formula & space group & theory & E_form [eV per atom] \\
\hline
Cu2CdGeSe4 & P1 & r²SCAN & -0.4 \\
Pb7STe6 & C2/m & PET-OMAD-S (machine-learned potential) & -0.4 \\